Computed values

Task: estimate the HSE06-D3(BJ)//r2SCAN+rVV10 result for the reaction Zr* + 4 F* + 4 H2(g) → Zr vacancy + ZrH4(g) + 4 HF(g) at a top Zr atom (originally bonded to 6 F; already out on the surface, 6.4 Å from its lattice site) on fluorine-terminated m-ZrO₂(1̄11) with a F surface density of 18.0 nm⁻² (surface: rebuilt, cell area: 1.33 nm²) (remark: r2SCAN+rVV10 missed its lab check on which materials etch; the surface has many rebuilt forms, and lower ones may exist; the surface is metastable, as it has a lower form).
Answer: overall reaction energy per removed atom 11.40 eV

Q: What does harmonic transition-state theory on RPBE//rev-vdW-DF2 give for I2* → 2 I* on the (111) facet of NiSi, Ni/Si-terminated and precovered with 13.0 O per nm² (cell cross-section 1.16 nm^2) (remark: the layer has a lower arrangement that the search missed; the surface itself rearranges; counts from the reactant's rearranged layer; the top may be too high, as its layer is in a higher form than the reactant's; may include a further rebuilding of the surface; any barrier to entering the layer is left out; only an estimate, as no saddle converged)?
A: The log10 of the reactive sticking coefficient at 300 °C, neglecting site blocking by the layer is -10.4.

Task: estimate the r2SCAN+rVV10 result for the reaction N-SiH(NMe2)2* + N → N-SiH(NMe2)(NMeCH2)* + NH (hydrogen abstraction by a radical; following N-H* + SiH(NMe2)3 → N-SiH(NMe2)2* + HNMe2; the grafted Si is bonded to one NH of the surface) on (0001) surface of β-Si₃N₄ covered with NH₂ (6.0 nm⁻²) and NH (6.0 nm⁻²) (slab area 1.50 nm² per cell) (remark: charges from the smooth valence density).
Answer: Bader partial charge q of the C reaction center in the transition state 0.30 e, Bader partial charge q of the H reaction center in the transition state 0.26 e and Bader partial charge q of the N reaction center in the transition state -0.34 e

Q: What does LAK on r2SCAN geometries give for an O atom (neighbours Ga at 1.96 Å (which has 5 O), Zn at 2.06 Å (5 O), In at 2.11 Å (5 O), In at 2.32 Å (5 O); 2.42 Å from the defect) at an O vacancy (charge +2; the missing O was bonded to 2 In, 1 Ga and 1 Zn; nearest metals In at 2.1 Å, Ga at 2.2 Å, In at 2.3 Å, Zn at 2.6 Å and In at 3.2 Å) in amorphous In-Ga-Zn-O (In:Ga:Zn = 2:3:1) (remark: such values missed their lab check; a learned potential made the glass; the sign means little, as η is near 1)?
A: The ¹⁷O quadrupole coupling C_Q (eQV_zz/h) is 2.16 MHz and the asymmetry parameter η of the electric field gradient tensor is 0.74.

Q: What does PW6B95-D3(BJ)//ωB97X-D3(BJ) give for the product complex of the gas-phase ligand exchange Zr(CH3)F3 + Al(CH3)3 → Zr(CH3)2F2 + Al(CH3)2F (singlet) (remark: not checked against measurements)?
A: The H_rel (298 K, separated reactants as zero) is -121.2 kJ/mol.

Task: estimate the r2SCAN on r2SCAN+rVV10 geometries result for an O atom (in CO; bonded to C) of reacted CO (inserted into a surface Si-Si bond) on Si(111)-2×2 with adatoms plus rest atoms, clean (surface coverage 0.65 nm⁻²) (remark: the real surface's full reconstruction is left out; other products may be lower).
Answer: Bader charge on O in the ground state -1.10 e

Task: estimate the DFT-HSE06 result for a tin–lithium defect pair (Sn_Ge–Liᵢ) in diamond-cubic Ge (at the measured lattice, charge +1, C2v symmetry, local vibrational mode: the 2nd highest of 3).
Answer: harmonic frequency calculated in the 64-atom host supercell with one k-point 370 1/cm

Q: What does r2SCAN molecular dynamics give for one impact of a neutral 25 eV Ar atom on GaN(0001), with three Cl for every four top Ga atoms (incident along the normal, aimed at a point 0.1 Å from the highest atom, which is Cl, on a line that passes 0.13 Å from Cl 2.1 Å above the top and 0.40 Å from Ga at the top, slab at 0 K, depths below the host's highest atom, negative above it) (remark: the total energy wasn't well conserved; one trajectory, not a mean)?
A: The projectile's kinetic energy 1.2 fs into the simulation is 25.02 eV, the projectile's kinetic energy 7.1 fs into the simulation is 24.95 eV, the projectile's kinetic energy 13 fs into the simulation is 23.89 eV, the projectile's kinetic energy 19.4 fs into the simulation is 17.06 eV, the projectile's kinetic energy 24.2 fs into the simulation is 6.91 eV and the projectile's kinetic energy 38.4 fs into the simulation is 0.67 eV.

Q: What does harmonic transition-state theory on optB88-vdW//rev-vdW-DF2 give for the reaction CoCp(CO)2* → CoCp(CO)* + CO* on Si-terminated CoSi2(111) precovered with 8.1 Cl per nm² (1.49 nm² cell) (remark: the same calculation in rev-vdW-DF2 missed its lab check on clean surfaces' barriers; the surface itself rearranges; may be too fast, as any rise to the separated fragments isn't counted)?
A: The log10 of the rate constant of the forward reaction in s⁻¹ at 200 °C is -1.9, the log10 of the rate constant of the forward reaction in s⁻¹ at 300 °C is 0.8, the log10 of the rate constant of the forward reaction in s⁻¹ at 400 °C is 2.6 and the log10 of the reactive sticking coefficient at 300 °C, neglecting site blocking by the layer is -10.8.

Task: estimate the DFT-r2SCAN result for a Zn atom (bonded to 4 O; 3.75 Å from the defect) at an O vacancy (charge +2; the missing O was bonded to 1 In and 3 Zn; nearest metals Zn at 1.8 Å, Zn at 2.0 Å, In at 2.7 Å, Zn at 2.7 Å and In at 3.3 Å) in a-InZnO (In:Zn = 2:1) (remark: such values missed their lab check; a learned potential made the glass).
Answer: ⁶⁷Zn quadrupolar coupling constant C_Q -23.7 MHz and asymmetry parameter η of the electric field gradient tensor 0.52

Task: estimate the DFT-r2SCAN result for the (011̄2) face of SiO₂ (space group P3₁21) (α-quartz structure, 16.0 Å slab, relaxed in the 1×1 cell, cut between atomic planes 0.23 Å apart, with O outermost on one side and Si on the other, on the side cut with Si outermost, for the outermost O atom) (remark: a lower magnetic state may have been missed; may depend on the slab's thickness; the slab may have begun to change phase, so it may depend on the thickness; the clean faces are a reconstruction, which may need heat to form; the indices depend on the axes' setting, which may be turned 180° about c from the usual one).
Answer: outward displacement from the ideal bulk position -0.17 Å, lateral atomic relaxation from the bulk-truncated position 1.08 Å, partial charge from Bader analysis -1.61 e and closest O-Si contact 1.638 Å

Q: What does DD-r2SCAN give for a niobium–hydrogen defect pair (Nb_Hf–Hᵢ) in m-HfO₂ (net spin moment: 0 μB for charge +2, 1 μB for charge +1, metastable defect configuration for charge +1) (remark: the pair isn't bound at some charges)?
A: The (+2/+1) CTL above the VBM is 3.93 eV and the (+2/+1) CTL below the CBM is 2.65 eV.